| compound | symmetry | case | functional | mean atomic volume [Å³ per atom] |
|---|---|---|---|---|
| GeSiO4 | C2, No. 5 | -4.5% [001] uniaxial strain | MACE-MPA-0 (machine-learned potential) | 15.8 |
| AuCo9In2 | Cmmm, No. 65 | at 6 GPa | SevenNet-l3i5 (machine-learned potential) | 12.7 |